Computed values

tetragonal Ca₂Ba₂P₂O (I4/mmm), constrained to the Ba₂Sr₂P₂O lattice
functional: PBE0
calculated electronic band gap: 2.05 eV

orthorhombic ordered MgS₀.₂₅Te₀.₇₅ (Amm2)
functional: vdW-DF-C09
calculated electronic band gap: 1.75 eV

Pb4Zn2Se5Te (P-3m1)
functional: r2SCAN meta-GGA
calculated electronic band gap: 0.00 eV

trigonal GeAlSbSe (P3m1)
functional: rVV10
calculated electronic band gap: 0.31 eV